DFT results

| compound | system | method | remark | result |
|---|---|---|---|---|
| amorphous silicon oxycarbide with 9% C and no H (modelled as Si42C10O64) | reaction Si-O + HBr → Si-Br + H-O of one molecule with one Si-O bond, at one 1.63 Å bond picked as typical, with the attacked Si bonded to 4 O, and the leaving O to 2 Si at an angle of 134° to the bond | transition-state theory on r2SCAN+rVV10 | not checked against measurements; the glass is a bond-switching model; the attacked bond doesn't fully break; no tunnelling or back reaction | log₁₀ A (pre-exponential factor A in s⁻¹, with zero-point correction, 25 °C) 10.9; log₁₀ k (k in s⁻¹, from the reactant complex, 400 °C) -5.9; common logarithm of the rate per bond in s⁻¹ at sorption equilibrium with 1 bar of gas at 400 °C -10.0; log₁₀ A (pre-exponential factor A in s⁻¹, with zero-point correction, 400 °C) 11.3; log₁₀ k (k in s⁻¹, from the reactant complex, 900 °C) 1.6; common logarithm of the rate per bond in s⁻¹ at sorption equilibrium with 1 bar of gas at 900 °C -3.5 |
| InGaZnO$_4$ in non-crystalline form | reaction Zn-O + CH3OH → Zn-OCH3 + H-O of one molecule with one Zn-O bond, one site chosen for a low-lying TS, bond length 1.97 Å, attacked Zn neighbors: 4 O, leaving O neighbors: 2 Zn + 2 In, angles to the bond: 84°, 113°, 166° | transition-state theory on r2SCAN+rVV10 | not checked against measurements; a learned potential made the glass; other bonds change too; the highest of 2 saddles; includes the molecule's move from another atom, where it may react more easily; rough, as the saddle's unstable mode wasn't resolved; a higher saddle may lie on the way; no tunnelling or back reaction | log₁₀ A (pre-exponential factor A in s⁻¹, with zero-point correction, 25 °C) 12.1; log₁₀ A (pre-exponential factor A in s⁻¹, with zero-point correction, 400 °C) 12.5; log₁₀ A (pre-exponential factor A in s⁻¹, with zero-point correction, 900 °C) 12.7 |
| Si$_4$O$_5$N$_2$ in non-crystalline form | reaction Si-N + HBr → Si-Br + H-N of one molecule with one Si-N bond, for one typical Si–N bond of length 1.73 Å, Si bound to 3 O and 1 N, departing N bound to 3 Si, Si–N–Si angles of 111° and 117° to this bond | transition-state theory on r2SCAN+rVV10 | not checked against measurements; a learned potential made the glass; the highest of 2 saddles; the attacked bond doesn't fully break; no tunnelling or back reaction | log₁₀ A (pre-exponential factor A in s⁻¹, with zero-point correction, 900 °C) 12.2 |
| phosphosilicate glass with one P to eight Si (modelled as Si32P4O74) | reaction Si-O + H2S → Si-SH + H-O of one molecule with one Si-O bond, at one 1.63 Å bond picked for a low product, with the attacked Si bonded to 4 O, and the leaving O to 2 Si at an angle of 137° to the bond | transition-state theory on r2SCAN+rVV10 | not checked against measurements; the glass is a bond-switching model; no tunnelling or back reaction | log₁₀ A (pre-exponential factor A in s⁻¹, with zero-point correction, 900 °C) 10.2 |
| Si$_{40}$O$_{70}$ model of amorphous SiOₓ with x = 1.75 | reaction Si-O + HBr → Si-Br + H-O of one molecule with one Si-O bond, attack on Si bonded to 4 O, cleaving one 1.64 Å bond to O that bridges 2 Si at 128°, site chosen for low product energy | transition-state theory on r2SCAN+rVV10 | not checked against measurements; the glass is a bond-switching model; other bonds change too; a higher saddle may lie on the way; no tunnelling or back reaction | log₁₀ A (pre-exponential factor A in s⁻¹, with zero-point correction, 25 °C) 12.2; log₁₀ k (k in s⁻¹, from the reactant complex, 400 °C) -7.6; common logarithm of the rate per bond in s⁻¹ at sorption equilibrium with 1 bar of gas at 400 °C -14.1; log₁₀ A (pre-exponential factor A in s⁻¹, with zero-point correction, 400 °C) 12.2; log₁₀ k (k in s⁻¹, from the reactant complex, 900 °C) 0.9; common logarithm of the rate per bond in s⁻¹ at sorption equilibrium with 1 bar of gas at 900 °C -5.8 |
| GeSe$_2$ in non-crystalline form | reaction Se-Se + HCl → Se-Cl + H-Se of one molecule with one Se-Se bond, at one 2.4 Å bond picked for a low transition state, with the attacked Se bonded to 1 Ge and 1 Se, and the leaving Se to 1 Ge and 1 Se at an angle of 94° to the bond | transition-state theory on r2SCAN+rVV10 | not checked against measurements; a learned potential made the glass; the highest of 2 saddles; rough, as the saddle's unstable mode wasn't resolved; no tunnelling or back reaction | log₁₀ A (pre-exponential factor A in s⁻¹, with zero-point correction, 25 °C) 12.7; log₁₀ k (k in s⁻¹, from the reactant complex, 400 °C) 3.9; common logarithm of the rate per bond in s⁻¹ at sorption equilibrium with 1 bar of gas at 400 °C -4.7; log₁₀ A (pre-exponential factor A in s⁻¹, with zero-point correction, 400 °C) 12.8; log₁₀ k (k in s⁻¹, from the reactant complex, 900 °C) 7.7; common logarithm of the rate per bond in s⁻¹ at sorption equilibrium with 1 bar of gas at 900 °C -0.2 |
| HfSiO$_4$ in non-crystalline form | reaction Si-O + NH3 → Si-NH2 + H-O of one molecule with one Si-O bond, one site chosen for a low-lying TS, bond length 1.59 Å, attacked Si neighbors: 4 O, leaving O neighbors: 1 Si + 1 Hf, Si–O–Hf angle: 117° | transition-state theory on r2SCAN+rVV10 | not checked against measurements; a learned potential made the glass; other bonds change too; includes the molecule's move from another atom, where it may react more easily; the attacked bond doesn't fully break; no tunnelling or back reaction | log₁₀ A (pre-exponential factor A in s⁻¹, with zero-point correction, 25 °C) 13.7; log₁₀ A (pre-exponential factor A in s⁻¹, with zero-point correction, 400 °C) 13.1; log₁₀ A (pre-exponential factor A in s⁻¹, with zero-point correction, 900 °C) 12.9 |
| GeSe in non-crystalline form | reaction Ge-Se + NH3 → Ge-NH2 + H-Se of one molecule with one Ge-Se bond, for one 2.5 Å Ge–Se bond chosen for its low-energy transition state, attacked Ge coordinated by 2 Se, leaving Se by 2 Ge, Ge–Se–Ge angle 93° | transition-state theory on r2SCAN+rVV10 | not checked against measurements; a learned potential made the glass; the attacked bond doesn't fully break; no tunnelling or back reaction | log₁₀ A (pre-exponential factor A in s⁻¹, with zero-point correction, 25 °C) 15.8; log₁₀ k (k in s⁻¹, from the reactant complex, 400 °C) 0.8; common logarithm of the rate per bond in s⁻¹ at sorption equilibrium with 1 bar of gas at 400 °C -3.6; log₁₀ A (pre-exponential factor A in s⁻¹, with zero-point correction, 400 °C) 14.3; log₁₀ k (k in s⁻¹, from the reactant complex, 900 °C) 6.1; common logarithm of the rate per bond in s⁻¹ at sorption equilibrium with 1 bar of gas at 900 °C 0.5 |
| boron-doped amorphous silica (4 B per 15 Si, Si$_{30}$B$_8$O$_{72}$ supercell) | reaction B-O + HCl → B-Cl + H-O of one molecule with one B-O bond, one site chosen for a low-lying TS, bond length 1.37 Å, attacked B neighbors: 3 O, leaving O neighbors: 1 B + 1 Si, B–O–Si angle: 130° | transition-state theory on r2SCAN+rVV10 | not checked against measurements; the glass is a bond-switching model; the attacked bond doesn't fully break; no tunnelling or back reaction | log₁₀ A (pre-exponential factor A in s⁻¹, with zero-point correction, 900 °C) 11.8 |
| SiO$_2$ glass of ordinary density modelled by the bond-switching method | reaction Si-O + HCl → Si-Cl + H-O of one molecule with one Si-O bond, for one representative 1.62 Å Si–O bond, attacked Si coordinated by 4 O, leaving O by 2 Si, Si–O–Si angle 156° | transition-state theory on r2SCAN+rVV10 | not checked against measurements; the glass is a bond-switching model; the attacked bond doesn't fully break; no tunnelling or back reaction | log₁₀ A (pre-exponential factor A in s⁻¹, with zero-point correction, 900 °C) 11.4 |
| organosilicate glass (SiCOH) with CH3/Si = 1/3 (Si$_{30}$C$_{10}$O$_{55}$H$_{30}$ model) | reaction Si-CH3 + H2S → Si-SH + CH4 of one molecule with one Si-CH3 bond, scissile bond of 1.84 Å chosen to give a low-energy product, attacked Si center bearing 3 O and 1 C, departing C bearing 3 H and 1 Si, angled 110°, 111° and 112° from that bond | transition-state theory on r2SCAN+rVV10 | not checked against measurements; the glass is a bond-switching model; no tunnelling or back reaction | log₁₀ A (pre-exponential factor A in s⁻¹, with zero-point correction, 25 °C) 11.8; log₁₀ k (k in s⁻¹, from the reactant complex, 400 °C) -8.4; common logarithm of the rate per bond in s⁻¹ at sorption equilibrium with 1 bar of gas at 400 °C -11.6; log₁₀ A (pre-exponential factor A in s⁻¹, with zero-point correction, 400 °C) 11.3; log₁₀ k (k in s⁻¹, from the reactant complex, 900 °C) -0.2; common logarithm of the rate per bond in s⁻¹ at sorption equilibrium with 1 bar of gas at 900 °C -4.3 |
| organosilicate glass (SiCOH) with 25% of its bridges as Si-CH$_2$-Si (Si$_{32}$C$_{16}$O$_{48}$H$_{32}$ model) | reaction Si-O + CH3OH → Si-OCH3 + H-O of one molecule with one Si-O bond, scission of one 1.64 Å bond chosen for its low-lying transition state, with 3 O and 1 C around the attacked silicon and 2 Si subtending 131° at the leaving oxygen | transition-state theory on r2SCAN+rVV10 | not checked against measurements; the glass is a bond-switching model; the highest of 2 saddles; rough, as the saddle's unstable mode wasn't resolved; no tunnelling or back reaction | log₁₀ A (pre-exponential factor A in s⁻¹, with zero-point correction, 25 °C) 12.1; log₁₀ k (k in s⁻¹, from the reactant complex, 400 °C) 0.7; common logarithm of the rate per bond in s⁻¹ at sorption equilibrium with 1 bar of gas at 400 °C -2.6; log₁₀ A (pre-exponential factor A in s⁻¹, with zero-point correction, 400 °C) 11.5; log₁₀ k (k in s⁻¹, from the reactant complex, 900 °C) 5.1; common logarithm of the rate per bond in s⁻¹ at sorption equilibrium with 1 bar of gas at 900 °C 0.1 |